Computed values

Q: What does DFT (r2SCAN) give for WTa7 (space group P-4m2, No. 115)?
A: The net moment is 0.00 μB/atom.

Task: estimate the DFT (r2SCAN) result for Ga6Rh (space group Ccce, No. 68).
Answer: volume 16.7 Å³/atom

Q: What does hybrid DFT (HSE06) give for GeTe (space group P213)?
A: The calculated band gap is 0.84 eV.
When GeTe (R3m) is measured, the optical gap is 0.8 eV (crystalline, approximate absorption edge, probably Burstein-shifted above the true gap).

Q: What does DFT (r2SCAN) give for a (1 3 -3) slab of Cr2MoNd3B12 (space group C2/m, No. 12)?
A: The work function is 3.67 eV.

Task: estimate the HSE06, on the structure from r²SCAN+U, of the electrons alone, at long wavelengths result for Sn2Ti5Cu7Na14O28 (space group P2/m, No. 10).
Answer: birefringence 0.393 and refractive index 1.963

Task: estimate the r²SCAN+rVV10 result for Tl6Ti2O6S (space group Pmmn).
Answer: largest acousto-optic figure of merit for longitudinal sound 448.85 10⁻¹⁵ s³/kg, largest Brillouin figure n⁷p²/ρv 2370 10⁻⁹ m² s/kg, change of the mean refractive index with pressure 83.67 10⁻³ per GPa and largest stress-optic coefficient 59.88 per TPa

Task: estimate the DFT (r2SCAN) result for SnOF2 (space group C2/c, No. 15).
Answer: energy of formation -2.30 eV/atom

Q: What does DFT (r2SCAN) give for SnRhZr (space group P-62c, No. 190)?
A: The bulk modulus is 155 GPa.

Q: What does DD-r²SCANH with spin-orbit coupling give for NbZr2GaO8 (space group I-42m, No. 121)?
A: The excess of the least direct gap over the band gap by DD-r2SCANH is 0.16 eV.

Task: estimate the hybrid DFT (HSE06) result for NbSr2Li3P4 (space group P-3m1, No. 164).
Answer: energy of formation -0.98 eV/atom

Q: What does DFT (r2SCAN) give for CuTcSc2 (space group Fm-3m, No. 225)?
A: The density is 6.24 g/cm³, the cohesive energy is 4.79 eV/atom and the states at Fermi level is 0.477 per eV per atom.

Q: What does DFT (r2SCAN) give for Ga3Rh5O12 (space group R3) (temperature: 300)?
A: The lattice thermal conductivity in its best direction at 300 K by the Boltzmann equation in r2SCAN is 23.77 W/(m K), the mean lattice thermal conductivity with one isotope of each element at 300 K by the Boltzmann equation in r2SCAN is 23.27 W/(m K), the share of the heat-carrying phonons' scattering that is by four-phonon collisions at 300 K by the Boltzmann equation in r2SCAN is 3.1 %, the free path beyond which half of the heat is carried at 300 K by the Boltzmann equation in r2SCAN is 138.7 nm, the lattice thermal conductivity along a at 300 K by the Boltzmann equation in r2SCAN is 22.87 W/(m K) and the lattice thermal conductivity along b at 300 K by the Boltzmann equation in r2SCAN is 22.87 W/(m K).